Computed values

DFT-r2SCAN gives Ca2Ir3O8 (C2/m) an electron effective mass me* along the b direction of 1.8 m0, an effective mass of electrons at an angle of 4° to the crystallographic c axis of 3.4 m0 and an electron effective mass at 4° from the normal to the bc plane of 17 m0.
DFT-r2SCAN predicts that Na5LaW4O16 (#88) has an electron effective mass in the ab plane of 6.1 m0 and an effective mass of electrons along the crystallographic c axis of 10 m0.
r²SCAN+rVV10 gives K4SiS4 (P42/nmc) an electron effective mass in the ab plane of 0.40 m0 and an effective mass of electrons along the crystallographic c axis of 0.46 m0.
DFT-r2SCAN predicts that SrCu2O3 (#65) has an electron effective mass me* along the b direction of 1.4 m0, an electron effective mass along the a axis of 1.9 m0 and an effective mass of electrons along the crystallographic c axis of 22 m0.
r²SCAN+rVV10 predicts that TlScGa2Br6 (#146) has an electron effective mass in the ab plane of 4.5 m0 and an effective mass of electrons along the crystallographic c axis of 1.6 m0.
r²SCAN+rVV10 gives thallium(I) oxide (Tl2O) (#166) an electron effective mass in the ab plane of 0.16 m0 and an effective mass of electrons along the crystallographic c axis of 0.26 m0.
DFT-r2SCAN gives Li7USe6 (R3) an electron effective mass in the ab plane of 8.7 m0.
DFT-r2SCAN gives tetragonal lithium metaborate an electron effective mass in the ab plane of 0.58 m0 and an effective mass of electrons along the crystallographic c axis of 0.47 m0.
r²SCAN+rVV10 predicts that Cs2Cu2ZrTe4 (#21) has an electron effective mass along the a axis of 0.42 m0, an effective mass of electrons along the crystallographic c axis of 0.55 m0 and an electron effective mass me* along the b direction of 1.6 m0.
r²SCAN+rVV10 gives K2YbMgBi2 (#115) an electron effective mass in the ab plane of 0.37 m0 and an effective mass of electrons along the crystallographic c axis of 0.47 m0.
r²SCAN+rVV10 predicts that Tl3Bi3US8 (#166) has an electron effective mass in the ab plane of 0.25 m0 and an effective mass of electrons along the crystallographic c axis of 0.22 m0.
r²SCAN+U gives MnMoF5 (#15) an effective mass of electrons along the crystallographic c axis of 0.67 m0, an electron effective mass me* along the b direction of 1.5 m0 and an effective mass of electrons normal to the (100) plane of 1.7 m0.
r²SCAN+rVV10 predicts that C22H14Cl2F4N6O2Zn (#5) has an electron effective mass along the a axis of 2.8 m0 and an electron effective mass me* along the b direction of 14 m0.
r²SCAN+rVV10 predicts that RbKPdS2 (#44) has an electron effective mass along the a axis of 0.46 m0, an electron effective mass me* along the b direction of 0.78 m0 and an effective mass of electrons along the crystallographic c axis of 17 m0.
DFT-r2SCAN predicts that Mg6SeS5 (C2/m) has an electron effective mass at 16° from the normal to the bc plane of 0.35 m0, an electron effective mass me* along the b direction of 0.35 m0 and an effective mass of electrons at an angle of 16° to the crystallographic c axis of 0.35 m0.
r²SCAN+rVV10 predicts that C14H12CdN4OS2 (#15) has an electron effective mass along the a axis of 1.8 m0, an electron effective mass me* along the b direction of 2.3 m0 and an electron effective mass perpendicular to the ab plane of 4.1 m0.
DFT-r2SCAN gives Ba2Ga6O11 (#58) an effective mass of electrons along the crystallographic c axis of 0.33 m0, an electron effective mass along the a axis of 0.34 m0 and an electron effective mass me* along the b direction of 0.37 m0.
r²SCAN+rVV10 gives C4H8N6O2 (P21/c) an electron effective mass along the a axis of 2.9 m0 and an electron effective mass me* along the b direction of 39 m0.
r²SCAN+U gives Ba4NiTa10O30 (C2) an effective mass of electrons along the crystallographic c axis of 0.46 m0 and an effective mass of electrons normal to the (100) plane of 0.55 m0.
DFT-r2SCAN predicts that BaCrSeO6 (C2) has an electron mass 18° off the [101] direction of 9.6 m0 and an electron mass 11° off the [10−1] direction of 32 m0.
DFT-r2SCAN gives Tl8HfMo6O24 (#12) an electron effective mass at 15° from the normal to the bc plane of 3.8 m0, an electron effective mass me* along the b direction of 4.4 m0 and an effective mass of electrons at an angle of 15° to the crystallographic c axis of 8.6 m0.
DFT-r2SCAN gives KNaTiO3 (#15) an effective mass of electrons along the crystallographic c axis of 3.8 m0, an effective mass of electrons normal to the (100) plane of 4.2 m0 and an electron effective mass me* along the b direction of 36 m0.
r²SCAN+rVV10 predicts that Li2CaGeCl6 (C2/c) has an electron effective mass along [10−1] of 1.0 m0, an electron effective mass me* along the b direction of 7.7 m0 and an effective mass of electrons at an angle of 26° to the normal of the ab plane of 8.3 m0.
DFT-r2SCAN gives yttrium orthoaluminate (YAlO3) (#167) an electron effective mass in the ab plane of 1.3 m0 and an effective mass of electrons along the crystallographic c axis of 1.2 m0.
DFT-r2SCAN predicts that K2Pt(H2O2)(CN)4 (#15) has an effective mass of electrons along the crystallographic c axis of 0.19 m0, an electron effective mass me* along the b direction of 6.5 m0 and an effective mass of electrons normal to the (100) plane of 7.5 m0.
r²SCAN+U predicts that KMg2FeAlSi3O12 (P1) has an effective electron mass along a direction 16° from [010] of 14 m0 and an electron effective mass at 18° from the normal to the bc plane of 24 m0.
r²SCAN+rVV10 gives Rb2ZnSeS (#11) an electron effective mass me* along the b direction of 0.21 m0, an effective mass of electrons normal to the (100) plane of 0.33 m0 and an effective mass of electrons along the crystallographic c axis of 0.46 m0.
r²SCAN+rVV10 predicts that AgB12H12 (P-1) has an electron m* at 5° relative to the a axis of 1.1 m0 and an electron effective mass m* along a direction tilted 5° from the reciprocal axis b* of 2.9 m0.
r²SCAN+rVV10 predicts that SrHoInCl6 (#163) has an electron effective mass in the ab plane of 2.5 m0 and an effective mass of electrons along the crystallographic c axis of 0.98 m0.
DFT-r2SCAN predicts that Cs2In2(Te4O10)(TeO3)2 (#2) has an electron m* at 2° relative to the a axis of 1.5 m0, an electron effective mass m* along a direction tilted 4° from the reciprocal axis b* of 9.3 m0 and an effective mass of electrons at an angle of 4° to the crystallographic c axis of 24 m0.
r²SCAN+rVV10 predicts that RaAu2F12 (#115) has an electron effective mass in the ab plane of 2.9 m0 and an effective mass of electrons along the crystallographic c axis of 0.83 m0.
r²SCAN+rVV10 gives tunisite (NaCa2Al4(CO3)4(OH)8Cl) an electron effective mass in the ab plane of 0.64 m0 and an effective mass of electrons along the crystallographic c axis of 0.70 m0.